Computed values

According to DD-RSH-CAM, a Ti interstitial defect (Ti_i) in α-Bi2Te3 (remark: this charge state isn't settled) has a distance from the Ti atom to its nearest neighbour, Te (charge +3) of 2.84 Å and a distance from the Ti atom to its nearest neighbour, Te (charge +2) of 2.91 Å. At the HSE06 level, Ti on W's site in free-standing monolayer 2H-WTe2 (remark: such sites, shapes and spins missed their lab check) shows a distance from the Ti atom to its nearest neighbour, Te (charge +1) of 2.74 Å, a Bader charge of the Ti atom (charge +1) of 1.44 e, a distance from the Ti atom to its nearest neighbour, Te (charge 0) of 2.72 Å, a Bader charge of the Ti atom (charge 0) of 1.43 e, a net spin moment (charge -1) of 1 μB and a distance from the Ti atom to its nearest neighbour, Te (charge -1) of 2.70 Å.